Calculated properties

r²SCAN+U gives FeScIn2O6 [R3] an electric field gradient V_zz at Fe of 1.67 ×10²¹ V/m², a Fe-site field-gradient asymmetry parameter of 0.00, an electric field gradient V_zz at Sc of 1.48 ×10²¹ V/m², a Sc-site field-gradient asymmetry parameter of 0.00, an abs(C_Q) for Sc of 7.87 MHz and a highest Sc NQR frequency of 1.69 MHz.
r²SCAN shifted to the HSE06 gap gives LaAl3(BO3)4 [R32] a n_o(589 nm) of 1.75 and an index of refraction for c-polarized light (589 nm) of 1.69.
r2SCAN gives orthorhombic Sn2OClF [Cmme] an energy above the convex hull of 39 meV per atom, a cohesive energy of 3.91 eV atom⁻¹, a theoretical density of 5.25 g/cm^3 and a ΔE_f with SOC of -1.590 eV atom⁻¹.
r2SCAN predicts that Rh2IrGa3 [P4/mmm] has a C11 of 313 GPa, a C12 of 177 GPa, a C13 of 175 GPa, a C33 of 314 GPa, a C44 of 78.7 GPa and a C66 of 78.6 GPa.
r²SCAN+rVV10 gives triclinic (H3O)VF6 [P-1] an energy above the convex hull of 0.0 meV per atom, a cohesive energy of 4.09 eV atom⁻¹ and a theoretical density of 2.81 g/cm^3.
r2SCAN gives rhombohedral PdPtAgAu [R3m] a Re ε_r at 633 nm wavelength of -13 and an ε_2 at 633 nm of 17.
r²SCAN+rVV10 gives Tl2NpBr2Cl4 [C2/m] an energy above the convex hull of 5 meV per atom, a cohesive energy of 3.64 eV atom⁻¹, a theoretical density of 5.67 g/cm^3 and a ΔE_f with SOC of -1.618 eV atom⁻¹.
HSE06 predicts that triclinic scandium(III) telluride [P-1] has a calculated band gap of 0.8 eV.